Calculated properties

Co13Rh3 in P-6m2 | r2SCAN meta-GGA | average Bader volume of Co: 10.7 Å3 | average Bader volume of Rh: 15.0 Å3
K2HgF5 in C2/c | r2SCAN meta-GGA | average Bader volume of K: 19.9 Å3 | average Bader volume of Hg: 16.5 Å3 | average Bader volume of F: 17.0 Å3